HISS gives interstitial O near the interface of amorphous HfO2 on amorphous InGaZn4O7 (4.3 Å into the amorphous HfO2 from interface 1, bonded to 2 Hf + 1 O at charge +2, bonded to 3 Hf at charge -2) (remark: one site in one model; not converged with the cell's size; the same calculation in HSE06 missed its lab check) a disproportionation energy U_eff for 2 D^q → D^(q+1) + D^(q−1), q = +1 of 0.46 eV, a disproportionation energy U_eff for 2 D^q → D^(q+1) + D^(q−1), q = 0 of 1.42 eV and a disproportionation energy U_eff for 2 D^q → D^(q+1) + D^(q−1), q = -1 of -1.04 eV.
transition-state theory on optB88-vdW//r²SCAN+rVV10 gives the reaction O-H* + Ru(tmm)(CO)3 → O-Ru(CO)3(tmm·H)* (Ru(tmm)(CO)3 = tricarbonyl(trimethylenemethane)ruthenium) at a full inhibitor layer of butylphosphonic acid (bound by BuPO3H2 + OH* → PC4H10O3* + H2O; 4.5 per nm²), less one molecule per cell, on hydroxylated ($\bar{1}$11) surface of monoclinic ZrO$_{2}$, with 4.5 bridging OH groups per nm² (A = 1.33 nm², P = 10 Pa) (remark: not checked against measurements; a higher saddle may lie on the way; from a constrained structure, not a true saddle; the product can fall back, so it assumes a further step that takes 1 s; the reference layer relaxed to a lower form; the true top may be higher; with estimated vibrations) a log10 of the site-normalized net reaction rate in s⁻¹ at 150 °C, with competing channels neglected of -34.0, a log10 of the site-normalized net reaction rate in s⁻¹ at 250 °C, with competing channels neglected of -30.1 and a log10 of the site-normalized net reaction rate in s⁻¹ at 350 °C, with competing channels neglected of -27.4.